{"compound": "NaSrHgBi", "space_group": "F-43m", "method": "HSE06", "theoretical bandgap energy [eV]": 0.62}
{"compound": "In2 Mn7 O6", "space_group": "C2/m, monoclinic", "method": "vdW-DF-C09", "remark": "doubtful: it includes the strain energy of another functional's geometry", "ΔH_f [eV atom⁻¹]": -1.00}
{"compound": "Hg1 S1 Se1 Zn1", "space_group": "P3m1, trigonal", "method": "PBEsol", "remark": "doubtful: the gap is so narrow that the bands may be inverted", "hole effective mass m_h* harmonically averaged over directions [m0]": 0.104}
{"compound": "Hf2 S3 Se1", "system": "two-dimensional crystal", "method": "PBEsol", "E_vac − E_CBM [eV]": 5.19}
{"compound": "S3 Sc2", "space_group": "Fddd, orthorhombic", "system": "-0.8% strain applied along the [001] axis", "method": "LAK", "theoretical minimum direct band gap [eV]": 1.663, "measured": "unstrained S3 Sc2 (Fddd): band gap = 2.8 eV"}
{"compound": "Nb1 Ta1 Ti10", "space_group": "C2/m, monoclinic", "system": "+2.4% biaxial strain parallel to (001)", "method": "r2SCAN+rVV10", "DOS within ~0.4 eV of E_F [states/eV per atom]": 1.490, "total energy per atom referenced to zero strain [meV/atom]": 2.815, "avg. in-plane stress (+ = tension) [GPa]": 1.272}
{"compound": "As1 B2 Sb1", "space_group": "Cm, monoclinic", "system": "Cm ordering, 50% unlike pairs", "method": "r2SCAN", "energy difference ΔE with respect to the Cm arrangement having 44% dissimilar-atom pairs [meV/atom]": -5.623}
{"compound": "Ba1 Mg2 O7 Si2", "space_group": "C2/c, monoclinic", "system": "+1% strain applied along the [100] axis", "method": "r2SCAN", "low-frequency dielectric constant": 9.4}
{"compound": "Mg2 O8 Sb2 Sr1", "space_group": "P-3, trigonal", "method": "PBEsol", "effective mass of electrons [m0]": 0.46}
{"compound": "Au1 Ga1 Mg2 Se4", "space_group": "I-42m, tetragonal", "method": "PET-MAD-S 1.6 (machine-learned potential)", "V/N [Å³ per atom]": 25.3}
{"compound": "Ag1 Al1 Li1 Sc1", "space_group": "F-43m, cubic", "method": "r2SCAN", "ΔH_f [eV atom⁻¹]": -0.37}
{"compound": "As5 Ga1 Sc2 Y2", "space_group": "R-3m, rhombohedral", "method": "HISS", "theoretical bandgap energy [eV]": 0.00}